Calculations on an F atom (in F3Sn; bonded to Sn; accepting an H bond from O; one of 3 alike) of reacted SnF4 (split into F3HOSn (with OH from the slab, on O) and F (on Al)) on α-Al2O3 (0001) (hydroxylated, bridging OH: 15.3 nm⁻²) (surface coverage 0.73 nm⁻²) with r2SCAN+rVV10 (remark: other products may be lower) yield an interatomic distance between bonded F and Sn atoms of 1.92 Å, a H···A hydrogen-bond length (accepted from O) of 2.09 Å and a height z (z = 0 at the top heavy atom of the adsorbate-free surface) of 2.6 Å. Calculations on a surface F atom (bonded to Sn; level with the surface's top heavy atom; one of 6 alike) of rutile SnO2(110) fluorinated to 4.7 bridging and 4.7 terminal F atoms nm⁻² with r2SCAN+rVV10 yield an interatomic distance between bonded F and Sn atoms of 1.90 Å.